Simulation summary

SrCa2Mg2In2 (R-3m)
functional: r²SCAN
elastic constant (C11): 75.2 GPa
elastic constant (C12): 16.6 GPa
elastic constant (C13): 12.3 GPa
elastic constant (C33): 40.7 GPa
elastic constant (C44): 23.0 GPa
elastic constant (C14): -3.0 GPa

FeNi3Pt4 (I4/mmm)
functional: r²SCAN
magnetisation: 0.85 T
spin polarisation at Fermi level: -62 %

monoclinic Ca$_{2}$LaPaN$_{4}$ (P2/m, No. 10)
functional: r²SCAN
electrons per atom (filled shells, La 5d): 1.6
band centre from the valence band top (filled shells, La 5d): -1.75 eV
electrons per atom (filled shells, La 4f): 0.2
band centre from the valence band top (filled shells, La 4f): -1.04 eV
electrons per atom (filled shells, Pa 6d): 2.1
band centre from the valence band top (filled shells, Pa 6d): -2.12 eV

orthorhombic La$_{2}$Zn$_{3}$Ga$_{5}$ (Ibam, No. 72)
functional: r²SCAN
electrons per atom (filled shells, Ga 4s): 1.2
band centre from the Fermi level (filled shells, Ga 4s): -6.63 eV
electrons per atom (filled shells, Ga 4p): 2.5
band centre from the Fermi level (filled shells, Ga 4p): -3.10 eV

monoclinic PtGeF$_{6}$ (C2/m, No. 12)
functional: r²SCAN+rVV10
bulk over shear modulus: 2.27
longitudinal sound speed: 3.22 km/s
transverse sound speed: 1.70 km/s
mean sound speed: 1.90 km/s
Debye temperature: 242 K
minimum lattice thermal conductivity: 0.67 W/(m K)

orthorhombic Y$_{5}$Sn$_{2}$Si$_{2}$ (Cmce, No. 64)
functional: r²SCAN
reflectance (450 nm): 38 %
reflectance (550 nm): 42 %
reflectance (633 nm): 45 %
reflectance (650 nm): 46 %

tetragonal Ba$_{2}$Cu$_{4}$GaGe$_{3}$ (P$\bar{4}$m2, No. 115)
functional: r²SCAN
volume: 20 Å³ per atom

orthorhombic BaNi$_{2}$In (Pmma, No. 51)
functional: r²SCAN
states at the Fermi level per eV per atom of its element (Ba 5d): 0.46
states at the Fermi level per eV per atom of its element (Ni 3d): 0.84
states at the Fermi level per eV per atom of its element (In 5s): 0.032
states at the Fermi level per eV per atom of its element (In 5p): 0.66

hexagonal Y$_{5}$Ir$_{19}$Si$_{12}$ (P$\bar{6}$2m, No. 189)
functional: r²SCAN
volume: 16 Å³ per atom

MnFe4Ru (F-43m)
functional: r²SCAN
interband ε2 (0.5 eV): 35
interband ε2 (0.75 eV): 82
interband ε2 (1 eV): 71
interband ε2 (1.25 eV): 51
interband ε2 (1.5 eV): 29
interband ε2 (2 eV): 27

rhombohedral Ba$_{3}$LaLuS$_{6}$ (R$\bar{3}$c, No. 167)
functional: r²SCAN+rVV10
electron mass (in the ab plane): 4.7 m_e
electron mass (along c): 0.49 m_e

orthorhombic Ni$_{5}$GeP$_{2}$ (Immm, No. 71)
functional: r²SCAN
states at the Fermi level: 0.59 per eV per atom